First-principles data

Task: estimate the r2SCAN result for the a-HfO2/Mg3Nb interface (remark: a learned potential made the glass).
Answer: workfunction of the detached gate metal 3.405 eV

Task: estimate the r2SCAN+rVV10 result for a film of Ag3Sn(100) (Pmmn) on InSe(0001) (R3m).
Answer: minimum atom–atom distance between film and substrate 2.98 Å and interface dipole potential step ΔV 0.14 eV